{"compound": "a-InGaZnO4 obtained at a quenching rate of 270 K ps⁻¹", "system": "In atom (bonded to 6 O; 2.33 Å from the defect) at an O vacancy holding two H (charge +2; as one H on metal and a hydroxyl; the missing O was bonded to 1 In, 1 Ga and 2 Zn; nearest metals Ga at 1.8 Å, Zn at 2.1 Å, In at 2.3 Å, Zn at 2.5 Å and Zn at 3.3 Å)", "method": "r²SCAN", "remark": "not checked against measurements; a learned potential made the glass; without the cell's charged background, about 0.2 eV higher per unit of positive charge; with the core hole its sign may differ", "initial-state indium 1s core-electron binding energy minus its mean value in the film without defects [eV]": 0.40, "initial-state contribution to the In 1s binding energy shift, referenced to the same atom with no defect present [eV]": 0.18}
{"compound": "amorphous indium gallium zinc oxide with an atomic ratio of In:Ga:Zn = 4:1:1", "system": "In atom (bonded to 6 O; to 5 O without the defect; 3.32 Å from the defect) at interstitial H (charge +1; as a hydroxyl; nearest metals Zn at 2.3 Å, In at 2.6 Å, Ga at 2.7 Å, In at 2.7 Å and In at 2.9 Å)", "method": "r²SCAN", "remark": "not checked against measurements; a learned potential made the glass; includes a lasting rearrangement of the glass; without the cell's charged background, about 0.2 eV higher per unit of positive charge; with the core hole its sign may differ", "initial-state indium 1s core-electron binding energy minus its mean value in the film without defects [eV]": 0.36, "initial-state contribution to the In 1s binding energy shift, referenced to the same atom with no defect present [eV]": 0.27}
{"compound": "amorphous indium gallium zinc oxide with an atomic ratio of In:Ga:Zn = 2:1:1", "system": "In atom (bonded to 5 O; 2.94 Å from the defect) at an O vacancy holding two H (charge +2; as one H on metal and a hydroxyl; the missing O was bonded to 1 In, 1 Ga and 1 Zn; nearest metals Ga at 1.8 Å, Zn at 2.1 Å, In at 2.1 Å, Ga at 3.0 Å and Zn at 3.6 Å)", "method": "r²SCAN", "remark": "not checked against measurements; a learned potential made the glass; includes a lasting rearrangement of the glass; without the cell's charged background, about 0.2 eV higher per unit of positive charge; with the core hole its sign may differ", "initial-state indium 1s core-electron binding energy minus its mean value in the film without defects [eV]": 0.02, "initial-state contribution to the In 1s binding energy shift, referenced to the same atom with no defect present [eV]": 0.19}
{"compound": "amorphous indium gallium zinc oxide with an atomic ratio of In:Ga:Zn = 3:2:1", "system": "In atom (bonded to 5 O; 3.96 Å from the defect) at an O vacancy (charge +2; the missing O was bonded to 2 In and 1 Ga; nearest metals In at 2.2 Å, Ga at 2.3 Å, In at 2.6 Å, In at 3.0 Å and Ga at 3.4 Å)", "method": "r²SCAN", "remark": "not checked against measurements; a learned potential made the glass; without the cell's charged background, about 0.2 eV higher per unit of positive charge; with the core hole its sign may differ", "initial-state indium 1s core-electron binding energy minus its mean value in the film without defects [eV]": 0.08, "initial-state contribution to the In 1s binding energy shift, referenced to the same atom with no defect present [eV]": -0.14}
{"compound": "amorphous In-Ga-Zn oxide (In:Ga:Zn = 10:1:1)", "system": "In atom (bonded to 6 O; 2.96 Å from the defect) at interstitial H (charge +1; as a hydroxyl; nearest metals In at 2.6 Å, In at 2.6 Å, In at 3.0 Å, In at 3.1 Å and In at 3.2 Å)", "method": "r²SCAN", "remark": "not checked against measurements; a learned potential made the glass; includes a lasting rearrangement of the glass; without the cell's charged background, about 0.2 eV higher per unit of positive charge; with the core hole its sign may differ", "initial-state indium 1s core-electron binding energy minus its mean value in the film without defects [eV]": -0.24, "initial-state contribution to the In 1s binding energy shift, referenced to the same atom with no defect present [eV]": -0.21}
{"compound": "In-Zn-O in the amorphous phase (In:Zn at. ratio 5:1)", "system": "In atom (bonded to 6 O; 2.91 Å from the defect) at interstitial H (charge -1; as a hydroxyl; nearest metals Zn at 2.5 Å, In at 2.6 Å, In at 2.8 Å, In at 2.9 Å and In at 2.9 Å)", "method": "r²SCAN", "remark": "not checked against measurements; a learned potential made the glass; it may ionize in a larger cell; metals trap two of the electrons, and in HSE06 such forms are almost never as stable as charge +1; includes a lasting rearrangement of the glass; without the cell's charged background, about 0.2 eV higher per unit of positive charge; with the core hole its sign may differ", "initial-state indium 1s core-electron binding energy minus its mean value in the film without defects [eV]": -0.09, "initial-state contribution to the In 1s binding energy shift, referenced to the same atom with no defect present [eV]": 0.09}
{"compound": "In2O3 with an amorphous structure", "system": "In atom (bonded to 5 O; 2.85 Å from the defect) at an O vacancy (charge +2; the missing O was bonded to 4 In; nearest metals In at 2.2 Å, In at 2.5 Å, In at 2.9 Å, In at 3.0 Å and In at 3.6 Å)", "method": "r²SCAN", "remark": "not checked against measurements; a learned potential made the glass; without the cell's charged background, about 0.2 eV higher per unit of positive charge; with the core hole its sign may differ", "initial-state indium 1s core-electron binding energy minus its mean value in the film without defects [eV]": 0.28, "initial-state contribution to the In 1s binding energy shift, referenced to the same atom with no defect present [eV]": 0.12}
{"compound": "amorphous In-Ga-Zn oxide (In:Ga:Zn = 3:1:1)", "system": "In atom (bonded to 5 O; 3.10 Å from the defect) at interstitial H (charge -1; as H on metal; nearest metals Zn at 1.7 Å, In at 1.9 Å, Zn at 2.5 Å, Ga at 3.0 Å and In at 3.1 Å)", "method": "r²SCAN", "remark": "not checked against measurements; a learned potential made the glass; usually not the lowest form at this charge; without the cell's charged background, about 0.2 eV higher per unit of positive charge; with the core hole its sign may differ", "initial-state indium 1s core-electron binding energy minus its mean value in the film without defects [eV]": -0.03, "initial-state contribution to the In 1s binding energy shift, referenced to the same atom with no defect present [eV]": -0.15}
{"compound": "amorphous indium gallium zinc oxide with an atomic ratio of In:Ga:Zn = 4:2:3", "system": "In atom (bonded to 6 O; 3.49 Å from the defect) at an O vacancy (charge 0; the missing O was bonded to 3 In; nearest metals In at 1.6 Å, In at 2.0 Å, In at 2.2 Å, Ga at 3.0 Å and Zn at 3.2 Å)", "method": "r²SCAN", "remark": "not checked against measurements; a learned potential made the glass; with the core hole its sign may differ", "initial-state indium 1s core-electron binding energy minus its mean value in the film without defects [eV]": -0.05, "initial-state contribution to the In 1s binding energy shift, referenced to the same atom with no defect present [eV]": 0.12}